| formula | system | theory | remark | ionization potential (IP) [eV] |
|---|---|---|---|---|
| HfTi2Se6 | ultrathin sheet | HSEsol | doubtful: the step to a band edge, which was taken from another method's bands, may not hold here | 5.38 |